First-principles data

[a mean-field microkinetic model on optB88-vdW//rev-vdW-DF2 (worse than guessing on published processes)] thermal ALD of TiSi2 on Si-terminated C49-TiSi2(021) (axes a < c < b) from Ti(N(CH3)2)4, then Si3H8, doses: 10 Pa for 2 s then 100 Pa for 10 s, with 5 s purges (remark: this model missed its lab check; the model has no sink for the precursor's carbon, so any that stays limits growth; no growth of TiSi2, with solid C favoured; that may be false, as this functional puts deposition too far uphill): net Si growth per cycle (100 °C) = 0.00 atoms/nm², net Ti growth per cycle (100 °C) = 0.00 atoms/nm²